DFT-HSE06 gives In_As near the HfO2/InAs(001) interface with In termination of the InAs (1.1 Å into the InAs from interface 2, the lower cation-terminated (001) face of InAs against HfO2, at a site bonded to 4 In) (remark: one site in one model; one charge is only metastable; includes a wider rearrangement of the stack; not converged with the cell's size; its depth differs with its charge; this method missed its lab check) a Fermi level position above the InAs VBM where the stable charge state changes between +2 and +1 of 0.54 eV, an E_CBM(InAs) − ε(+2/+1) of -0.30 eV, a +2/+1 CTL referenced to the VBM of amorphous HfO2 of 2.69 eV and a depth of the (+2/+1) defect level below the conduction band edge of amorphous HfO2 of 2.86 eV. TASK gives an As vacancy with added H near the interface of Al2O3 on In-terminated InAs(001) (2.0 Å into the InAs from interface 1, the upper cation-terminated (001) face of InAs against Al2O3) (remark: one site in one model; one charge is only metastable; includes a wider rearrangement of the stack; its depth differs with its charge; the same calculation in HSE06 missed its lab check) a Fermi level position above the InAs VBM where the stable charge state changes between +2 and +1 of 0.81 eV, a Fermi level position above the InAs VBM where the stable charge state changes between +1 and 0 of -0.06 eV and a Fermi level position above the InAs VBM where the stable charge state changes between 0 and -1 of 1.24 eV.